DFT (PBEsol) predicts that a (100)-cut slab of SrCuZnGe2 (about 9 Å thick (on the ordered crystal's own axes), with Cd for the outermost Zn) has a mean distance to the nearest neighbour of 2.623 Å, a height between the outermost atoms of 7.269 Å and a distance from a replaced site to the nearest atom of the rest of the film of 2.673 Å.